[DFT (PBEsol)] BaMgBiH in #129: electron effective mass = 0.31 m₀
[DFT (PBEsol)] HgZn4STe4 in #160: ΔEf = -0.4 eV atom⁻¹